{"compound": "mercury(II) selenide", "space_group": "P3221", "system": "-2.25% uniaxial deformation along [1-100]", "measured": "unstrained HgSe (F-43m): band gap = 0.0 eV (zero-gap material)", "method": "HSE06", "calculated minimum direct energy gap [eV]": 2.055}
{"compound": "ordered Hf0.5Zr0.5O2", "space_group": "P-421m", "system": "using the HfTiO4 cell parameters", "method": "DD-RSH-CAM", "calculated minimum direct energy gap [eV]": 6.902}
{"compound": "magnesium aluminum tin oxide (MgAl2SnO6)", "space_group": "R3", "method": "DD-r2SCANH+SOC", "calculated minimum direct energy gap [eV]": 6.819}
{"compound": "lithium zirconium ruthenium phosphide (LiZrRuP)", "space_group": "F-43m", "method": "r2SCAN", "calculated minimum direct energy gap [eV]": 2.160}